Formula, System, Method, Remark, Result
Ga on Hf's site near the interface of amorphous HfO2 on amorphous In3GaZn2O8, "5.8 Å into the amorphous HfO2 from interface 2, at a site bonded to 6 O", DFT-r2SCAN, one site in one model; a metastable level in HSE06; involves a charge at which the stack's own anions bond to each other; the same calculation in HSE06 missed its lab check, transition level above valence band of amorphous In3GaZn2O8 (+1/0) 0.61 eV
O_i point defect near the interface of a-Al2O3 on a-In3GaZn2O8, "1.4 Å into the amorphous Al2O3 layer from interface #2, charge-+2 geometry bonded to 1 Al + 2 O, charge--2 geometry bonded to 3 Al + 1 In", TASK, one site in one model; a metastable level in HSE06; the same calculation in HSE06 missed its lab check, transition level above valence band of amorphous In3GaZn2O8 (0/-1) 0.59 eV